Calculated properties

r2SCAN+rVV10, with faces that a learned potential relaxed and DFT didn't run on chalcopyrite BeGeP2, face: (1 1 0) finished: formation energy of a 5 nm particle, from slabs that a learned potential relaxed and DFT didn't = -0.149 eV per atom